alpha-quartz SiO2 (space group P3221), Ge on Si's site next to interstitial O, charge +2, spin 1, about C1 symmetry, nucleus: O with 2 Si at 1.62 Å, 2.93 Å from the atom with the most spin | HSE06 hybrid DFT | ¹⁷O A_iso -1.52 MHz | b(¹⁷O) in A∥ = a + 2b -0.82 MHz | oxygen-17 quadrupole coupling constant (QCC) -5.31 MHz | asymmetry of the EFG tensor 0.33 | atomic spin population (Voronoi partitioning) 0.006 electrons | p-orbital spin population in the atom's PAW sphere 0.005 electrons